DFT results

formula & symmetry & system & method & result & experiment \\
\hline
ReLiO$_{2}$F$_{4}$ & No. 20 & - & hybrid DFT (HSE06) & calculated smallest direct gap 4.74 eV & - \\
PaOF3 & R32 & - & r2SCAN+rVV10 & volume 22.4 Å³ per atom & - \\
La$_{2}$SeS$_{2}$ & No. 62 & - & hybrid DFT (HSE06) & volume 26.3 Å³ per atom & - \\
BiRh$_{3}$Mg$_{2}$ & No. 164 & - & DFT (r2SCAN) & volumetric mass density 9.79 g/cm³; atomisation energy per atom 4.10 eV per atom; electronic DOS g(E$_{F}$) 0.40 per eV per atom & - \\
WMnMgBr$_{7}$ & No. 3 & - & r2SCAN+U+rVV10 & volume 31.7 Å³ per atom & - \\
Rh$_{2}$O$_{3}$ & No. 167 & no spin & DFT (r2SCAN) & formation energy from the elements -0.89 eV per atom & Rh2O3 (phase not stated): formation enthalpy = -91.5 kcal/mol, or -0.794 eV/atom (298 K) \\
K2MnVBr6 & P21/c & - & r2SCAN+U & formation energy from the elements -1.52 eV per atom & - \\
delafossite LaCuO2 & R-3m & - & DFT (PBE) & volumetric mass density 5.30 g/cm³; energy relative to competing phases -26 meV/atom; atomisation energy per atom 5.81 eV per atom & - \\
FeRbF$_{4}$ & No. 123 & - & r2SCAN+U & current spin polarization along the optimal direction 0.0 %; maximum altermagnetic spin splitting 0.00 eV; average altermagnetic spin splitting 0.000 eV & - \\
Ba$_{2}$ThP$_{2}$ & R-3m & - & PBEsol with the coupling to phonons & electronic heat capacity coefficient γ$_{el}$ 7.78 mJ/(mol K²) & - \\
H2SiO & Cmcm & - & r2SCAN+D4 & formation energy from the elements -1.08 eV per atom & - \\
Na$_{6}$Si$_{2}$O$_{7}$ & No. 1 & no spin & DFT (r2SCAN) & formation energy from the elements -2.36 eV per atom & Na6Si2O7 (phase not stated): formation enthalpy = -3583 kJ/mol (298 K) \\
Sc$_{4}$S$_{6}$O$_{23}$ & No. 1 & - & G0W0 with the Bethe-Salpeter equation (from r2SCAN) & calculated optical bandgap at the G0W0/BSE level 5.88 eV; lowest zero-momentum exciton energy E$_{X}$ (G0W0/BSE) 5.90 eV; calculated exciton binding energy included in the optical gap 1.60 eV & - \\
SnTi$_{2}$B & No. 166 & - & BEEF-vdW & net magnetization 0.00 μ_B/atom & - \\
Ba2SrSnN & R-3m & - & r2SCAN+rVV10 & volumetric mass density 5.20 g/cm³; energy relative to competing phases 14 meV/atom; atomisation energy per atom 3.72 eV per atom; electronic DOS g(E$_{F}$) 0.68 per eV per atom & - \\
Fe$_{2}$Ba$_{4}$S$_{4}$I$_{5}$ & No. 87 & - & DFT (PBE) & net magnetization 0.07 μ_B/atom & - \\